Computed values

We ran MACE-MPA-0 (machine-learned potential) on Bi₂CuAgO₄ (P6̄m2) and found that its formation enthalpy is -0.95 eV/atom.